First-principles data

Task: estimate the r2SCAN+rVV10 result for orthorhombic BiCa4NTe (Cmcm).
Answer: mean Bader charge (Ca) 1.40 e, mean Bader charge (Bi) -2.01 e, mean Bader charge (N) -2.04 e and mean Bader charge (Te) -1.57 e

Task: estimate the r2SCAN+U+rVV10 result for C6H10BaNiO11 (Cc).
Answer: mean Bader charge (Ba) 1.70 e, mean Bader charge (Ni) 1.40 e, mean Bader charge (H) 0.41 e, mean Bader charge (C) 1.14 e and mean Bader charge (O) -1.28 e

Q: What does r2SCAN give for tetragonal Rh2MgY (P4/mmm)?
A: The mean Bader charge (Y) is 1.57 e, the mean Bader charge (Mg) is 1.57 e and the mean Bader charge (Rh) is -1.57 e.

Q: What does r2SCAN give for monoclinic Ga2LiNaSi4O12 (C2)?
A: The mean Bader charge (Na) is 0.89 e, the mean Bader charge (Li) is 0.92 e, the mean Bader charge (Ga) is 2.07 e, the mean Bader charge (Si) is 3.34 e and the mean Bader charge (O) is -1.61 e.

Task: estimate the r2SCAN+U result for monoclinic NiZnF4 (C2/c).
Answer: mean Bader charge (Zn) 1.53 e, mean Bader charge (Ni) 1.51 e and mean Bader charge (F) -0.76 e

Task: estimate the r2SCAN+rVV10 result for triclinic C16H30CrO4P2 (P-1).
Answer: mean Bader charge (Cr) 1.09 e, mean Bader charge (H) 0.02 e, mean Bader charge (C) -0.01 e, mean Bader charge (P) 1.68 e and mean Bader charge (O) -1.23 e

Q: What does r2SCAN give for tetragonal GaCsF4 (P4/mmm)?
A: The mean Bader charge (Cs) is 0.94 e, the mean Bader charge (Ga) is 2.22 e and the mean Bader charge (F) is -0.79 e.

Q: What does r2SCAN give for monoclinic PdZnF5 (C2/c)?
A: The mean Bader charge (Zn) is 1.52 e, the mean Bader charge (Pd) is 1.62 e and the mean Bader charge (F) is -0.63 e.

Task: estimate the r2SCAN result for hexagonal Sn6Mn6Sc (P6/mmm).
Answer: mean Bader charge (Sc) 1.49 e, mean Bader charge (Mn) 0.25 e and mean Bader charge (Sn) -0.50 e

Task: estimate the r2SCAN+rVV10 result for Ba4PuS6 (R-3c).
Answer: mean Bader charge (Ba) 1.48 e, mean Bader charge (Pu) 1.90 e and mean Bader charge (S) -1.30 e

Q: What does r2SCAN give for tetragonal AlTiHf2C (P4/mmm)?
A: The mean Bader charge (Hf) is 1.25 e, the mean Bader charge (Ti) is 1.20 e, the mean Bader charge (Al) is -1.27 e and the mean Bader charge (C) is -2.44 e.

Task: estimate the r2SCAN+rVV10 result for orthorhombic MnPb2BaSe4 (Cmcm).
Answer: mean Bader charge (Ba) 1.47 e, mean Bader charge (Pb) 0.97 e, mean Bader charge (Mn) 1.06 e and mean Bader charge (Se) -1.12 e

Task: estimate the r2SCAN+rVV10 result for triclinic C25H34O3 (P1).
Answer: mean Bader charge (C) 0.12 e, mean Bader charge (H) 0.02 e and mean Bader charge (O) -1.17 e

Q: What does r2SCAN give for tetragonal Ga4Zn3PtCa2 (P-4m2)?
A: The mean Bader charge (Ca) is 1.41 e, the mean Bader charge (Pt) is -1.28 e, the mean Bader charge (Zn) is -0.26 e and the mean Bader charge (Ga) is -0.19 e.

Task: estimate the r2SCAN+U result for monoclinic Al2NiO4 (Cm).
Answer: mean Bader charge (Ni) 1.31 e, mean Bader charge (Al) 2.58 e and mean Bader charge (O) -1.61 e

Task: estimate the r2SCAN result for hexagonal Pt2Ni3La (P6/mmm).
Answer: mean Bader charge (La) 1.62 e, mean Bader charge (Ni) 0.02 e and mean Bader charge (Pt) -0.83 e

Task: estimate the r2SCAN result for cubic GaRhRuGe (F-43m).
Answer: mean Bader charge (Ru) -0.46 e, mean Bader charge (Rh) -0.57 e, mean Bader charge (Ga) 0.63 e and mean Bader charge (Ge) 0.40 e

Q: What does r2SCAN give for hexagonal AgPd6Ni2 (P-6m2)?
A: The mean Bader charge (Ni) is 0.35 e, the mean Bader charge (Pd) is -0.14 e and the mean Bader charge (Ag) is 0.12 e.

Task: estimate the r2SCAN+rVV10 result for SbTeAt (C2/m).
Answer: mean Bader charge (Sb) 0.65 e, mean Bader charge (Te) -0.29 e and mean Bader charge (At) -0.36 e

Q: What does r2SCAN give for tetragonal Pd12IrFe3 (P4/mmm)?
A: The mean Bader charge (Fe) is 0.84 e, the mean Bader charge (Ir) is -0.08 e and the mean Bader charge (Pd) is -0.20 e.

Task: estimate the r2SCAN+rVV10 result for Rb2Mg3I8 (C2/m).
Answer: mean Bader charge (Rb) 0.84 e, mean Bader charge (Mg) 1.68 e and mean Bader charge (I) -0.84 e

Task: estimate the r2SCAN+rVV10 result for monoclinic Th2Tl3NaTe6 (C2/m).
Answer: mean Bader charge (Na) 0.85 e, mean Bader charge (Tl) 0.49 e, mean Bader charge (Th) 2.03 e and mean Bader charge (Te) -1.06 e

Q: What does r2SCAN give for orthorhombic Ni2BaAs4 (Fddd)?
A: The mean Bader charge (Ba) is 1.39 e, the mean Bader charge (Ni) is 0.00 e and the mean Bader charge (As) is -0.35 e.

Q: What does r2SCAN+rVV10 give for IrCl4F6 (P21/c)?
A: The mean Bader charge (Ir) is 2.69 e, the mean Bader charge (Cl) is 0.09 e and the mean Bader charge (F) is -0.51 e.